[HSE06 on r²SCAN geometries] amorphous In-Ga oxide (In:Ga = 1:5), Ga atom (neighbours O at 1.82, 1.84 and 1.88 Å; H at 1.59 Å; nearest metal Ga at 2.87 Å; 1.59 Å from the defect) at an O vacancy holding two H (charge +2; as one H on metal and a hydroxyl; the missing O was bonded to 3 Ga; nearest metals Ga at 1.8 Å, Ga at 2.1 Å, Ga at 2.1 Å, Ga at 3.1 Å and Ga at 3.6 Å) (remark: such values missed their lab check; a learned potential made the glass): NQCC C_Q for Ga-71 = 17.9 MHz, asymmetry parameter of the nuclear quadrupole interaction = 0.59
[RPBE] Al6Re (Cmcm), interstitial O next to a vacancy of Al, vacancy on the 8f Al site (remark: not checked against measurements; only metastable, as the same atoms are lower as a pair): formation energy above that of the most favorable O site, at the Al-rich extreme where the formation energy of a native defect falls to zero = 1.41 eV, formation energy above that of the most favorable O site, at the Re-rich extreme where the formation energy of a native defect falls to zero = 0.99 eV, relative formation energy of O (most stable site = 0) at chemical potentials midway between the two limits = 1.20 eV
[rev-vdW-DF2] the reaction Pt(C2H5)F5* → Pt(C2H4)F5* + H* on Pt(111) (remark: this method missed its lab check; further bonds break past the saddle): forward activation barrier from the adsorbed reactant = 0.99 eV
[PBEsol on HSE06 geometries] diamond-cubic Ge (Fd-3m), Sn on Ge's site next to interstitial H, at the measured lattice, charge 0, spin 1/2, about C3v symmetry, nucleus: Ge with 3 Ge at 2.43 to 2.45 Å and 1 Sn at 2.60 Å, 2.6 Å from the atom with the most spin, mean of 3 alike (remark: this charge is never the stable one; not a gapped ground state in this method; sensitive to the k-mesh; rough, as it's sensitive to the k-mesh; the isotropic part lacks core polarization): isotropic hyperfine coupling A_iso of the ⁷³Ge nucleus = -1.94 MHz, anisotropic ⁷³Ge hyperfine coupling constant b (A∥ = a + 2b) = -0.53 MHz
[r²SCAN+rVV10] bare monoclinic HfO2(001), Al atom (in C4H10AlO; bonded to O and C, and to 2 O of the surface) of reacted AlMe2(OiPr) (split into C4H10AlO (on Hf and O) and CH3 (on Hf)), coverage 0.95 per nm² (remark: the surface is metastable, as it has a lower form; other products may be lower): aluminum–oxygen bond length = 1.81 Å, aluminum–carbon bond length = 1.95 Å, shortest adsorbate–surface Al–O distance = 1.79 Å, longest adsorbate–surface Al–O bond = 1.81 Å, height h above the top non-H atom of the adsorbate-free slab = 1.1 Å
[r²SCAN+rVV10] a free-standing (101) film of 6 cation layers cut from rutile (P42/mnm) GeO2, 2×1 cell, with 5 HF taken up on each face per 46 Å² cell (remark: not checked against measurements; some molecules are loosely bound and turn easily; sensitive to the arrangement of H): mean bond length of F bound to 1 cation (at the face with the higher vacuum level) = 1.78 Å, mean Bader charge of F bound to 1 cation (at the face with the higher vacuum level) = -0.74 e, mean Bader charge of FH bound to no cations (at the face with the higher vacuum level) = 0.01 e, ⟨M–O⟩ bond length of 3-coordinated O at the higher-vacuum-level termination = 1.88 Å, mean Bader charge on O atoms coordinated to 3 cations on the higher-vacuum-level face = -1.30 e, average bond length d of OH with 2 cation neighbors on the higher-vacuum-level side = 1.89 Å
[DFT (r2SCAN)] cubic InAl3As4 (indium aluminum arsenide) (P-43m, no. 215), Si-for-In substitution (Si_In), an ordered alloy: Q_Bader(Si), q = +1 = 1.19 e, Q_Bader(Si), q = -1 = 0.53 e
[rev-vdW-DF2//r²SCAN+rVV10] bare amorphous Al2O3, reaction AlCl3(CO)* + CO(g) → AlCl3(CO)2* at a top Al atom (originally bonded to 3 O), 1.11 nm² cell (remark: not checked against measurements; a state may be metastable; one patch of a glass that a learned potential made): energy change on ligand uptake = 0.18 eV
[harmonic transition-state theory on r²SCAN+rVV10//rev-vdW-DF2] the reaction SiH3CH3* → CH3* + SiH3* on Si-terminated NbSi2(10-12) precovered with 9.1 Cl per nm², 1.53 nm² cell (remark: the same calculation in rev-vdW-DF2 missed its lab check on clean surfaces' barriers; the layer has a lower arrangement that the search missed; the surface itself rearranges; the layer rearranges into a lower form than its reference; the search may have missed a lower arrangement of the layer; may include a further rebuilding of the surface; only an estimate, as no saddle converged): log10(reaction probability per collision from the gas) at 300 °C, site blocking by the layer ignored = -14.8
[r²SCAN+rVV10 on rescaled r²SCAN geometries] Ni3Al (Pm-3m), interstitial I, another low site, I takes a site of Al and pushes that atom out, I next to 11 Ni, one Al atom moved from its own site to a site of Ni, host Ni displaced off the lattice sites, 0.32 Å from the nearest ideal Al site (remark: not checked against measurements; run without spin, though r2SCAN would give the crystal moments; the lowest interstitial has a host atom off its site, which may take a high barrier to reach; the small cell strains the interstitial, raising its energy): relative energy (above r2SCAN's most stable site, which has I next to 12 Ni, one Al atom moved from its own site to a site of Ni, host Ni displaced off the lattice sites; without zero-point energy) = 0.02 eV
[RPBE//rev-vdW-DF2] loss of one H atom from adsorbed CHC to the surface, forming C2* and H*, on Al-terminated Ni2Al3(10-11): forward activation barrier from the adsorbed reactant = 1.13 eV
[DFT (r2SCAN)] a-In–Ga–Zn–O with cation ratio In:Ga:Zn = 10:1:1, O atom (bonded to 2 In and 1 Ga; to 3 In and 1 Ga without the defect; 3.24 Å from the defect) at an O vacancy (charge 0; the missing O was bonded to 3 In; nearest metals In at 2.1 Å, In at 2.2 Å, In at 2.8 Å, In at 3.6 Å and In at 3.6 Å) (remark: such values missed their lab check; a learned potential made the glass; it may ionize in a larger cell; includes a lasting rearrangement of the glass): C_Q(¹⁷O) = 5.45 MHz, asymmetry parameter of the nuclear quadrupole interaction = 0.12
[DFT (r2SCAN)] Si-terminated CoSi2(111)/Ta-terminated TaN(0001) (WC type) coincidence interface with Ru on the Co site, one solute atom per 0.86 nm², matched at 7:12 surface cells, rotated by 10.9°, TaN strained by -2.2% and -2.2% (remark: not checked against measurements; an idealized interface, with no sites tried inside the TaN; the conductor would break within itself first): E_seg^surf for solute left on TaN after separation (reference: substitutional site in bulk CoSi2, negative if bound) = 0.49 eV
[DFT (r2SCAN)] a-In–Ga–Zn–O with cation ratio In:Ga:Zn = 1:1:4, O atom (neighbours Ga at 1.90 Å (which has 4 O), Ga at 1.91 Å (4 O), Zn at 1.95 Å (4 O), Zn at 2.27 Å (4 O); 1.59 Å from the defect) at an O vacancy (charge +2; the missing O was bonded to 1 In, 1 Ga and 2 Zn; nearest metals Zn at 2.1 Å, Zn at 2.3 Å, Ga at 2.3 Å, In at 2.6 Å and Ga at 2.9 Å) (remark: not checked against measurements; a learned potential made the glass; without the cell's charged background, about 0.2 eV higher per unit of positive charge; with the core hole its sign may differ): initial-state contribution to the O 1s binding energy shift from the average over O atoms in the defect-free film = 1.16 eV, initial-state O 1s core-level shift (CLS) from the same atom's binding energy in the pristine structure = 1.23 eV
[DFT (r2SCAN)] beta-trisilicon tetranitride, P-Ge pair (P_Si–Ge_Si), net spin 1 μB at charge -2 and 0 μB at charge -3 (remark: it has rearranged away from the named sites; one charge is never the lowest (negative U); the pair isn't bound at some charges; such barriers missed their lab check, and real ones can be far lower): classical barrier for electron capture at charge state -2 (configuration-coordinate diagram) = 0.03 eV, Marcus barrier for conduction-band electron capture by the -2 charge state = 0.02 eV, Marcus activation energy for hole capture by the defect in charge state -3 = 1.49 eV
[HISS] N_Si near the SiO2/Si(001) interface, 2.9 Å into the Si from interface 2, at a site bonded to 4 Si (remark: one site in one model; shallow levels aren't counted): equilibrium charge state at EF = E_VBM of Si = 1 e, charge state of lowest formation energy at the Si conduction band minimum = -1 e